Calculated properties

r2SCAN meta-GGA run on substitutional Cl on Si sites at the (114)[1-10] symmetric tilt grain boundary of C11b-WSi2, substituting for Si 1.9 Å from the boundary plane, one solute atom per 0.82 nm² (remark: not checked against measurements) finished: segregation energy from a substitutional site in bulk WSi2 (negative if bound) = -1.13 eV
r2SCAN meta-GGA run on S substituting for Si at the tetragonal WSi2(110)/N-terminated TiN(111) coincidence interface, one solute atom per 0.71 nm², matched at 4:9 surface cells, rotated by 0.2°, TiN strained by 1.2% and 0.4% (remark: not checked against measurements; an idealized interface, with no sites tried inside the TiN) finished: segregation energy from a substitutional site in bulk WSi2 (negative if bound) (most stable site) = -1.80 eV
DFT (PBEsol) run on Cl substituting for Si at the coincidence interface of tetragonal WSi2(110) with Si-terminated 3C-SiC(111), one solute atom per 0.71 nm², matched at 4:9 surface cells, rotated by 0.2°, SiC strained by -1.7% and -2.5% (remark: not checked against measurements; an idealized interface, with no sites tried inside the SiC) finished: segregation energy from a substitutional site in bulk WSi2 (negative if bound) (most stable site) = -3.10 eV
RPBE run on Cl substituting for W at the coincidence interface of tetragonal WSi2(110) with Ta-terminated WC-type TaN(0001), one solute atom per 0.71 nm², matched at 4:9 surface cells, rotated by 0.2°, TaN strained by 3.1% and 2.3% (remark: not checked against measurements; an idealized interface, with no sites tried inside the TaN) finished: segregation energy from a substitutional site in bulk WSi2 (negative if bound) (most stable site) = -3.01 eV